Computed values

When LiBrF6 (R-3m, no. 166) is calculated with optB88-vdW, the hole conductivity effective mass (directional harmonic mean) is 3.572 m_0.

We ran SG4 on In3NaAs2Se2 (P-4m2, no. 115) (at the lattice parameters of CuIn3As2Se2) and found that its hole conductivity effective mass (directional harmonic mean) is 0.209 m_0.

We ran r2SCAN meta-GGA on MoW3O12 (Pmm2, no. 25) (-1% (010) biaxial strain) (remark: doubtful) and found that its hole conductivity effective mass (directional harmonic mean) is 1.601 m_0.

When C26H8F4N4S2 (P21/c, no. 14) (under 1.5 GPa) is calculated with DFT-LDA (remark: doubtful: the gap is so narrow that the bands may be inverted), the hole conductivity effective mass (directional harmonic mean) is 3.573 m_0.

When NaIBr2 (R-3m, no. 166) is calculated with DFT (PBEsol), the hole conductivity effective mass (directional harmonic mean) is 1.393 m_0, the elastic stiffness c11 is 11.27 GPa, the elastic stiffness c12 is 7.66 GPa, the elastic stiffness c13 is 12.69 GPa and the elastic stiffness c33 is 52.19 GPa.

We ran HLE17 on TiZr3O8 (I-42m, no. 121) and found that its hole conductivity effective mass (directional harmonic mean) is 1.882 m_0.

We ran r2SCAN meta-GGA on Mg3Be2Se2Te3 (R3m, no. 160) (-2% (0001) biaxial strain) and found that its hole conductivity effective mass (directional harmonic mean) is 0.478 m_0, its strain energy is 6.201 meV/atom and its average in-plane normal stress (+ tensile, − compressive) is -1.924 GPa.

We ran r2SCAN meta-GGA on GaBa3O4F (I4/mcm, no. 140) and found that its hole conductivity effective mass (directional harmonic mean) is 2.755 m_0.

We ran r2SCAN meta-GGA on Ba2SrLu4O9 (R32) (at 10 GPa) and found that its hole conductivity effective mass (directional harmonic mean) is 1.074 m_0.

We ran PBEsol+D3(BJ) on strontium stannate (Imma, no. 74) (under uniaxial strain of +3.6% in the [010] direction) (remark: doubtful) and found that its hole conductivity effective mass (directional harmonic mean) is 1.775 m_0.

We ran DFT (PBEsol) on Sr3AsClBr2 (P4/mmm, no. 123) (-1% (001) biaxial strain) and found that its hole conductivity effective mass (directional harmonic mean) is 0.345 m_0, its strain energy is 1.885 meV/atom and its average in-plane normal stress (+ tensile, − compressive) is -0.972 GPa.

We ran r2SCAN+rVV10 on In2ZrBr6 (R-3) (remark: doubtful) and found that its hole conductivity effective mass (directional harmonic mean) is 0.958 m_0.